Computed values

r²SCAN predicts that an O atom (bonded to 1 In and 3 Zn; 3.46 Å from the defect) at an O vacancy (charge 0; the missing O was bonded to 2 In and 2 Zn; nearest metals Zn at 1.5 Å, Zn at 1.6 Å, In at 2.3 Å, In at 2.6 Å and Zn at 2.9 Å) in amorphous In-Zn oxide (In:Zn = 1:2) (remark: not checked against measurements; a learned potential made the glass; with the core hole its sign may differ) has an O 1s BE shift (initial state only) vs. mean O BE of the defect-free film of 0.10 eV and an initial-state contribution to the O 1s binding energy shift, referenced to the same atom with no defect present of -0.09 eV.
rev-vdW-DF2 predicts that an ordered monolayer of the thiol C11H25NS (R-SH → RS* + H*, R = 11-aminoundecyl, H* on a surface anion) on clean (001) surface of monoclinic HfO2 (remark: not checked against measurements; the surface may rebuild to a lower form; a small difference, which magnifies errors) has an energy change per molecule added on taking the packing density from 2.53 to 3.79 per nm² (negative if energy is released) of -2.7 eV.